## Sb3Se4 in C2/m, (001) surface, ending in Se over Sb
r2SCAN+rVV10 results
outward shift δz of outer Se atoms with respect to mid-slab: 0.01 Å

## Cs₂PtC₂ in P3̄m1, #164, P dopant on a C site, in the growth that favours it most
r2SCAN with HSE06 band edges results
formation energy (E_F = E_g/2): 2.15 eV

## TaNiB in Cmcm, #63, (010) surface, terminated by Ni over Ta
r2SCAN results
WF: 5.06 eV

## Gd₄MgRh in F4̄3m, #216, (111) surface, terminated by 3 Gd over Mg
r2SCAN results
WF: 2.95 eV